{"compound": "NaMnPd2O6", "space_group": "Cmcm", "method": "r2SCAN+U", "density [g/cm^3]": 4.78}
{"compound": "BaLaNiCoO6", "space_group": "R-3", "method": "r2SCAN+U", "density [g/cm^3]": 6.69, "energy relative to competing phases [meV/atom]": 50}
{"compound": "K3CuF5", "space_group": "C2/c, No. 15", "method": "r²SCAN", "density [g/cm^3]": 3.14, "cohesive energy [eV per atom]": 3.77}
{"compound": "PbMgSiO4", "space_group": "P1", "method": "PBE", "density [g/cm^3]": 4.82, "energy relative to competing phases [meV/atom]": 53, "cohesive energy [eV per atom]": 5.35}
{"compound": "LiNbN2", "space_group": "Fdd2", "method": "r2SCAN+rVV10", "density [g/cm^3]": 5.27, "energy relative to competing phases [meV/atom]": -39, "cohesive energy [eV per atom]": 5.68}
{"compound": "Mg(OH)2·H2O", "space_group": "Cc, No. 9", "method": "r²SCAN", "density [g/cm^3]": 1.95, "energy relative to competing phases [meV/atom]": 33, "cohesive energy [eV per atom]": 3.97}
{"compound": "NaLi2ScS3", "space_group": "P3m1, No. 156", "method": "r²SCAN", "density [g/cm^3]": 2.23, "cohesive energy [eV per atom]": 4.13}
{"compound": "K3AlF6", "space_group": "Fm-3m, No. 225", "method": "r²SCAN", "density [g/cm^3]": 2.75, "energy relative to competing phases [meV/atom]": 18, "cohesive energy [eV per atom]": 4.56}